First-principles data

According to HSE06+D3, rhombohedral MoS2 has an enthalpy of formation of -1.0 eV per atom. In experiments on MoS2 (molybdenite, C7, P63/mmc), the formation enthalpy is -276.1 kJ/mol (298.15 K).

According to r2SCAN, Re3Pd in P63/mmc has an enthalpy of formation of -0.1 eV per atom.

At the HSE06 level, CdAl4O7 in C2/c shows an enthalpy of formation of -2.8 eV per atom.

At the r2SCAN level, CsAgSn3 in I4mm shows an enthalpy of formation of -0.1 eV per atom.

At the HSEsol level, InAlO3 in P63/mmc shows an enthalpy of formation of -2.5 eV per atom.

At the r2SCAN+rVV10 level, LiH9C5O2 in P21/c shows an enthalpy of formation of -0.6 eV per atom.

At the r2SCAN level, Ba4Cu2O7 in Cmmm shows an enthalpy of formation of -2.0 eV per atom.

According to r2SCAN, La4Bi2Te in I-42d has an enthalpy of formation of -1.3 eV per atom.

According to optB86b-vdW, InSbSe in Pm has an enthalpy of formation of -0.3 eV per atom.

At the r2SCAN level, MnFe7 in I4/mmm shows an enthalpy of formation of 0.1 eV per atom.

According to r2SCAN, Ca5TiSn4(BO3)10 in P-1 has an enthalpy of formation of -2.7 eV per atom.

At the r2SCAN level, LaTiGe in P4/nmm shows an enthalpy of formation of -0.7 eV per atom.

According to r2SCAN, CaPd4Sn2 in P42/mnm has an enthalpy of formation of -0.6 eV per atom.

At the HSE06 level, Al2TeO6 in P42/mnm shows an enthalpy of formation of -2.2 eV per atom.

At the r2SCAN level, Y8VNi7Bi8 in F-43m shows an enthalpy of formation of -0.7 eV per atom.

At the r2SCAN level, SrCaYRuO6 in Pc shows an enthalpy of formation of -2.7 eV per atom.